monoclinic hafnia in P2_1/c, W replacing Hf (W_Hf), charge -2, spin 1, about C1 symmetry, nucleus: Hf with 7 O at 2.04 to 2.32 Å, 2.87 Å from the atom with the most spin | HSE06 (remark: hardly checked against measurements for such a metal; this charge is never the stable one; the isotropic part lacks core polarization) | ¹⁷⁷Hf principal hyperfine coupling constant (smallest in magnitude) -17.7 MHz | ¹⁷⁷Hf HFC principal value Aii (second largest in magnitude) -18.5 MHz | principal component of A(¹⁷⁷Hf) with the largest absolute value -21.5 MHz